Calculated properties

Formula  Space group  System  Functional  Density of states within about 0.2 eV of the Fermi level [states/eV per atom]
Zr-In compound Zr₂In  C2/m  -  optB88-vdW  0.701
zirconium titanium niobium nitride Zr₂TiNb₂N₅  I4mm  (110) surface plane, 8.8 Å thick  hybrid DFT (HSE06)  0.248